Simulation summary

With r²SCAN, we obtain for CdMgZnO₃ (space group Cmc2₁) (remark: doubtful: it includes the strain energy of another functional's geometry) an enthalpy of mixing ΔH_mix from the P21 end members CdZn₂O₃ and CdMg₂O₃ of -4.252 meV per atom. With CAM-B3LYP, we obtain for Cd2MgZn3O6 (space group Cm) (remark: doubtful: it includes the strain energy of another functional's geometry) an enthalpy of mixing ΔH_mix from the P21 end members CdZn₂O₃ and CdMg₂O₃ of -0.212 meV per atom.